Calculated properties

r²SCAN molecular dynamics run on Si(111), with one H on each top Si atom, after 7.8 exchanges per nm² of H for Cl, one impact of a neutral 25 eV Ar atom, incident along the normal, on a line that passes 1.72 Å from Cl 2.1 Å above the top and 1.72 Å from Si at the top, slab at 0 K, depths below the host's highest atom, negative above it (remark: one trajectory, not a mean) finished: kinetic energy of the target slab 1.2 fs into the simulation = 0.00 eV, kinetic energy of the target slab 7.1 fs into the simulation = 0.00 eV, kinetic energy of the target slab 13 fs into the simulation = 0.00 eV, kinetic energy of the target slab 19.1 fs into the simulation = 0.12 eV, kinetic energy of the target slab 24.3 fs into the simulation = 0.82 eV, kinetic energy of the target slab 25.7 fs into the simulation = 1.19 eV
r²SCAN molecular dynamics run on clean (100)-oriented copper surface, one impact of a neutral 25 eV Ar atom, incidence along the surface normal, impact parameters of 0.95 Å and 1.75 Å with respect to two first-layer Cu atoms, surface temperature 0 K, depth counted downward from the top host atom (remark: one trajectory, not a mean) finished: kinetic energy of the target slab 195.4 fs into the simulation = 5.70 eV
r²SCAN molecular dynamics run on GaN(0001) at an Cl coverage of 3/4 relative to the outermost Ga atoms, one impact of a neutral 25 eV Ar atom, incident along the normal, aimed at a point 0.1 Å from the middle of the widest gap between the top atoms, trajectory axis 0.89 Å from Ga sitting 0.1 Å below the top and 0.96 Å from N sitting 0.7 Å below the top, slab temperature 0 K, depth below the host's uppermost atom (above it counts as negative) (remark: one trajectory, not a mean) finished: kinetic energy of the target slab 237 fs into the simulation = 10.87 eV, kinetic energy of the target slab 278.4 fs into the simulation = 8.35 eV
r²SCAN molecular dynamics run on bare TiN(100) slab, one impact of a neutral 50 eV Ar atom, θ = 0°, impact point 0.1 Å from the topmost atom, N, trajectory 0.10 Å from top-level N and 0.10 Å from Ti lying 2.2 Å beneath the top, T = 0 K, depth measured downward from the host's top atom, negative above it (remark: one trajectory, not a mean) finished: kinetic energy of the target slab 26.3 fs into the simulation = 9.44 eV, kinetic energy of the target slab 48.5 fs into the simulation = 17.19 eV, kinetic energy of the target slab 112.3 fs into the simulation = 18.26 eV, kinetic energy of the target slab 143.1 fs into the simulation = 15.84 eV, kinetic energy of the target slab 167.1 fs into the simulation = 17.73 eV, kinetic energy of the target slab 191.2 fs into the simulation = 13.43 eV
r²SCAN molecular dynamics run on β-Si3N4(0001) with 6.0 NH2 and 6.0 NH groups per nm², F-substituted at 6.0 NH2 sites per nm², one impact of a neutral 25 eV Ar atom, normally incident, aimed 0.14 Å from H at height 0.7 Å and 0.53 Å from N at depth 0.2 Å, substrate temperature 0 K, depths relative to the highest substrate atom, negative above it (remark: the total energy wasn't well conserved; one trajectory, not a mean) finished: kinetic energy of the target slab 1.2 fs into the simulation = 0.00 eV, kinetic energy of the target slab 7.1 fs into the simulation = 0.00 eV, kinetic energy of the target slab 13 fs into the simulation = 0.03 eV, kinetic energy of the target slab 20 fs into the simulation = 1.92 eV, kinetic energy of the target slab 27.8 fs into the simulation = 5.53 eV, kinetic energy of the target slab 28.5 fs into the simulation = 6.03 eV
r²SCAN molecular dynamics run on restructured form of amorphous SiO2 with F, one impact of a neutral 50 eV Ar atom, θ = 30°, impact parameters 1.24 Å to O at 2.6 Å below the top and 1.90 Å to Si at 4.0 Å below the top, T = 0 K, depth z positive into the slab from the highest host atom, z < 0 above it (remark: one trajectory, not a mean; a learned potential made the glass) finished: kinetic energy of the target slab 160 fs into the simulation = 9.54 eV
r²SCAN molecular dynamics run on bare m-HfO2(-111) surface, one impact of a neutral 50 eV Ar atom, θ = 75°, impact parameters 1.67 Å to Hf at 0.9 Å below the top and 1.94 Å to O at 0.4 Å below the top, T = 0 K, depth z positive into the slab from the highest host atom, z < 0 above it (remark: one trajectory, not a mean) finished: kinetic energy of the target slab 0.8 fs into the simulation = 0.00 eV, kinetic energy of the target slab 5 fs into the simulation = 0.00 eV, kinetic energy of the target slab 9.2 fs into the simulation = 0.00 eV, kinetic energy of the target slab 13.4 fs into the simulation = 0.00 eV, kinetic energy of the target slab 17.6 fs into the simulation = 0.00 eV, kinetic energy of the target slab 21.7 fs into the simulation = 0.00 eV
r²SCAN molecular dynamics run on single-layer WSe2, one impact of a neutral 25 eV Ar atom, θ = 0°, impact point 0.1 Å from the topmost W, trajectory 1.84 Å and 1.87 Å from two uppermost Se atoms, T = 0 K, depth measured downward from the host's top atom, negative above it (remark: one trajectory, not a mean) finished: kinetic energy of the target slab 1.2 fs into the simulation = 0.00 eV, kinetic energy of the target slab 7.1 fs into the simulation = 0.00 eV, kinetic energy of the target slab 13.1 fs into the simulation = 0.00 eV, kinetic energy of the target slab 19.2 fs into the simulation = 0.06 eV, kinetic energy of the target slab 26.4 fs into the simulation = 0.76 eV, kinetic energy of the target slab 42.9 fs into the simulation = 7.78 eV